Simulation summary

Co2AgPd (space group P-6m2), SL with (m, n) = (1, 1) by PBE+D2 → magnetic moment per atom 1.0 Bohr magnetons per atom
hcp cobalt (space group P6_3/mmc) by DFT-PBE → magnetic moment per atom 1.6 Bohr magnetons per atom [experiment: saturation moment per atom 1.7 μB (0 K)]